Simulation summary

Cs3VTe4 (I-43m) by DFT (PBEsol) (remark: doubtful) → average ε∞ 5.541, mean long-wavelength refractive index 2.354
SnGeO3 (Cmcm) by DFT (PBEsol) (remark: doubtful) → average ε∞ 8.395, mean long-wavelength refractive index 2.897
K7In5Sb4O16 (P2) by DFT (r2SCAN) (remark: doubtful) → average ε∞ 5.359, mean long-wavelength refractive index 2.315
Hg2Mg3S4Se (I-4m2) by DFT (PBEsol) (remark: doubtful) → average ε∞ 6.030, mean long-wavelength refractive index 2.455
Na3CaYTe4 (P-43m) by DFT (PBEsol) → average ε∞ 4.956, mean long-wavelength refractive index 2.226, ne − no 0.000, lowest zone-center optical phonon frequency (negative if imaginary) 12.90 cm-1
Ca2P2O7 (C2/m) by DFT (PBEsol) → average ε∞ 2.813, mean long-wavelength refractive index 1.677; vs experiment: Ca2P2O7 (phase not stated): refractive index = 1.585 (at 589 nm)
LuGaO3 (C2/m) by DFT (PBEsol) → average ε∞ 4.359, mean long-wavelength refractive index 2.088
BeFeSi (I4mm) by DFT (PBEsol) (remark: doubtful) → average ε∞ 22.21, mean long-wavelength refractive index 4.713